DFT results

phosphorus atom adsorbed on the (10-10) surface of ruthenium, lowest-energy site at a coverage of 1.4 P/nm² by BEEF-vdW on rescaled rev-vdW-DF2 geometries (remark: the same calculation in rev-vdW-DF2 missed its lab check on pure metals) -> adsorption energy (P taken from gaseous PH3 minus 3/2 H2, negative if exothermic) -2.44 eV
atomic Cl on the Si-terminated hexagonal MoSi2(10-11) surface, lowest-energy site at a coverage of 1.4 Cl/nm² by r2SCAN+rVV10 on rescaled rev-vdW-DF2 geometries (remark: the same calculation in rev-vdW-DF2 missed its lab check on pure metals) -> adsorption energy (Cl taken from gaseous HCl minus ½ H2, negative if exothermic) -1.38 eV
adatom of sulfur on the TaSi2(10-12) surface terminated by silicon atoms, lowest-energy site at a coverage of 1.0 S/nm² by r2SCAN+rVV10 on rescaled rev-vdW-DF2 geometries (remark: the same calculation in rev-vdW-DF2 missed its lab check on pure metals) -> adsorption energy (S taken from gaseous H2S minus H2, negative if exothermic) -2.21 eV